| Formula | Symmetry | Case | Theory | HSE06 conductivity effective mass of electrons [mₑ] |
|---|---|---|---|---|
| trigonal MgCd2P2 | P-3m1 | carriers: electrons | a thermal average over PBEsol's bands (fitted to HSE06's) | 0.227 |
| 2H-LiTaSe2 | P63/mmc | carriers: electrons | a thermal average over PBEsol's bands (fitted to HSE06's, with spin-orbit coupling) | 0.477 |
| cubic CsRbAu2 | Fm-3m | carriers: electrons | a thermal average over PBEsol's bands (fitted to HSE06's, with spin-orbit coupling) | 0.257 |
| hexagonal KNbTe2 | P6_3/mmc | carriers: electrons | a thermal average over PBEsol's bands (fitted to HSE06's, with spin-orbit coupling) | 0.714 |